## Ca-Mg-Al-Ga compound CaMg5AlGa in C2/c
PET-OMat-S (machine-learned potential) results
volume: 23.6 A^3/atom